Calculated properties

amorphous multicomponent oxide with In, Ga and Zn cations in a mole ratio of 2:1:3, O atom (bonded to 1 In, 1 Ga and 2 Zn at 1.85 to 2.38 Å), defect-free quenched configuration #2 by LAK on r2SCAN geometries (remark: such values missed their lab check; a learned potential made the glass; the sign means little, as η is near 1) -> ¹⁷O QCC (C_Q) -3.27 MHz
glassy InGaZnO4, O atom (bonded to 1 In, 1 Ga and 2 Zn; 3.89 Å from the defect) at interstitial H (charge -1; as H on metal; nearest metals Ga at 1.6 Å, Zn at 1.8 Å, Zn at 2.9 Å, Zn at 3.2 Å and Zn at 3.3 Å) by LAK on r2SCAN geometries (remark: such values missed their lab check; a learned potential made the glass; the structure isn't a minimum in HSE06; usually not the lowest form at this charge) -> ¹⁷O QCC (C_Q) -1.47 MHz
amorphous multicomponent oxide with In, Ga and Zn cations in a mole ratio of 4:1:1, O atom (of a hydroxyl; neighbours In at 2.18 Å (which has 6 O), In at 2.18 Å (6 O), In at 2.27 Å (6 O); H at 0.980 Å; 0.98 Å from the defect) at interstitial H (charge -1; as a hydroxyl; nearest metals Zn at 2.3 Å, In at 2.5 Å, In at 2.6 Å, In at 2.6 Å and In at 2.8 Å) by LAK on r2SCAN geometries (remark: such values missed their lab check; a learned potential made the glass; it may ionize in a larger cell; metals trap two of the electrons, and in HSE06 such forms are almost never as stable as charge +1) -> ¹⁷O QCC (C_Q) -6.67 MHz, EFG asymmetry parameter η 0.29
indium gallium oxide (amorphous, 1 In per 1 Ga), O atom (bonded to 3 In and 1 Ga; 3.36 Å from the defect) at an O vacancy (charge +2; the missing O was bonded to 2 In and 1 Ga; nearest metals In at 2.2 Å, In at 2.2 Å, Ga at 2.3 Å, Ga at 3.5 Å and Ga at 3.5 Å) by r²SCAN (remark: such values missed their lab check; a learned potential made the glass) -> ¹⁷O QCC (C_Q) 3.03 MHz, EFG asymmetry parameter η 0.71
amorphous multicomponent oxide with In, Ga and Zn cations in a mole ratio of 1:2:1, O atom (bonded to 1 In, 1 Ga and 1 Zn; 3.23 Å from the defect) at an O vacancy (charge +2; the missing O was bonded to 3 In; nearest metals In at 2.3 Å, In at 2.5 Å, In at 2.7 Å, Ga at 3.3 Å and Ga at 3.9 Å) by r²SCAN (remark: such values missed their lab check; a learned potential made the glass) -> ¹⁷O QCC (C_Q) 5.40 MHz, EFG asymmetry parameter η 0.47
amorphous In2O3, O atom (bonded to 4 In at 2.05 to 2.30 Å), defect-free, quenched sample 1 by r²SCAN (remark: such values missed their lab check; a learned potential made the glass) -> ¹⁷O QCC (C_Q) 2.20 MHz, EFG asymmetry parameter η 0.69
amorphous multicomponent oxide with In, Ga and Zn cations in a mole ratio of 1:3:2, O atom (bonded to 2 Ga and 1 Zn; 3.66 Å from the defect) at an O vacancy (charge 0; the missing O was bonded to 1 In, 1 Ga and 2 Zn; nearest metals Ga at 1.5 Å, Zn at 1.5 Å, Zn at 2.3 Å, In at 2.7 Å and Ga at 3.4 Å) by LAK on r2SCAN geometries (remark: such values missed their lab check; a learned potential made the glass) -> ¹⁷O QCC (C_Q) 4.09 MHz
amorphous multicomponent oxide with In, Ga and Zn cations in a mole ratio of 4:2:3, O atom (bonded to 2 In, 1 Ga and 1 Zn; 3.22 Å from the defect) at interstitial H (charge -1; as H on metal; nearest metals In at 1.8 Å, Zn at 2.3 Å, In at 2.8 Å, Zn at 3.0 Å and Zn at 3.1 Å) by r²SCAN (remark: such values missed their lab check; a learned potential made the glass; usually not the lowest form at this charge) -> ¹⁷O QCC (C_Q) 1.82 MHz, EFG asymmetry parameter η 0.82
amorphous multicomponent oxide with In, Ga and Zn cations in a mole ratio of 5:1:6, O atom (bonded to 4 In at 2.12 to 2.21 Å), defect-free quenched configuration #2 by r²SCAN (remark: such values missed their lab check; a learned potential made the glass) -> ¹⁷O QCC (C_Q) 1.82 MHz, EFG asymmetry parameter η 0.78
amorphous In-Ga-Zn oxide (In:Ga:Zn = 1:1:4), O atom (bonded to 4 Zn; 2.95 Å from the defect) at interstitial H (charge +1; as a hydroxyl; nearest metals Ga at 2.5 Å, Zn at 2.5 Å, Zn at 2.6 Å, Zn at 2.7 Å and In at 2.8 Å) by LAK on r2SCAN geometries (remark: such values missed their lab check; a learned potential made the glass) -> ¹⁷O QCC (C_Q) 2.72 MHz
amorphous multicomponent oxide with In, Ga and Zn cations in a mole ratio of 2:3:1, O atom (bonded to 3 In; 3.29 Å from the defect) at an O vacancy holding one H (charge +1; as H on metal; the missing O was bonded to 2 In, 1 Ga and 1 Zn; nearest metals Ga at 1.8 Å, In at 2.1 Å, Zn at 2.5 Å, In at 2.5 Å and In at 3.6 Å) by LAK on r2SCAN geometries (remark: such values missed their lab check; a learned potential made the glass) -> ¹⁷O QCC (C_Q) -4.49 MHz
indium zinc oxide (amorphous, 1 In per 2 Zn), O atom (bonded to 4 In; 2.55 Å from the defect) at an O vacancy holding one H (charge +1; as H on metal; the missing O was bonded to 1 In and 2 Zn; nearest metals Zn at 1.9 Å, In at 2.0 Å, Zn at 2.0 Å, In at 3.2 Å and Zn at 3.3 Å) by r²SCAN (remark: such values missed their lab check; a learned potential made the glass) -> ¹⁷O QCC (C_Q) 3.65 MHz, EFG asymmetry parameter η 0.62
indium gallium oxide (amorphous, 1 In per 5 Ga), O atom (bonded to 3 Ga at 1.85 to 2.03 Å), defect-free quenched configuration #1 by HSE06 on r2SCAN geometries (remark: such values missed their lab check; a learned potential made the glass) -> ¹⁷O QCC (C_Q) 3.45 MHz
indium zinc oxide (amorphous, 1 In per 3 Zn), O atom (bonded to 1 In and 3 Zn; to 2 In and 2 Zn without the defect; 2.03 Å from the defect) at an O vacancy holding one H (charge -1; as H on metal; the missing O was bonded to 1 In and 3 Zn; nearest metals Zn at 1.5 Å, Zn at 2.0 Å, Zn at 2.1 Å, In at 2.1 Å and In at 3.5 Å) by r²SCAN (remark: such values missed their lab check; a learned potential made the glass; it may ionize in a larger cell; metals trap two of the electrons, and in HSE06 such forms are almost never as stable as charge +1) -> ¹⁷O QCC (C_Q) -0.79 MHz, EFG asymmetry parameter η 0.86
amorphous multicomponent oxide with In, Ga and Zn cations in a mole ratio of 2:1:1, O atom (bonded to 2 In and 1 Ga; 3.94 Å from the defect) at interstitial H (charge +1; as a hydroxyl; nearest metals Zn at 2.5 Å, In at 2.6 Å, In at 2.7 Å, In at 2.9 Å and In at 3.2 Å) by r²SCAN (remark: such values missed their lab check; a learned potential made the glass) -> ¹⁷O QCC (C_Q) 4.55 MHz, EFG asymmetry parameter η 0.58
amorphous In-Zn oxide (In:Zn = 1:1), O atom (bonded to 2 In and 3 Zn at 1.96 to 2.45 Å), defect-free, quenched sample 1 by LAK on r2SCAN geometries (remark: such values missed their lab check; a learned potential made the glass) -> ¹⁷O QCC (C_Q) 1.23 MHz